Computed values

cubic Ca₃SiO (Pm-3m) by DFT (r2SCAN) -> net magnetic moment μ 0.00 Bohr magnetons per atom